formula  system  theory  remark  ground-state q<sub>Bader</sub>(Zn) [e]  QTAIM charge of Zn in the presence of the core hole, including the hole's charge [e]
clean amorphous InGaZnO<sub>4</sub>  surface Zn atom (bonded to 3 O, and to C of the adsorbate; 1.5 Å below the adsorbate-free surface's top heavy atom) beside intact adsorbed MgCp2, coverage 0.86 per nm²  r2SCAN on r2SCAN+rVV10 geometries  one small patch, and a learned potential made the glass; partly dissociated, with a bond stretched by over 18%; at best metastable, as a reacted form is lower  1.21  1.73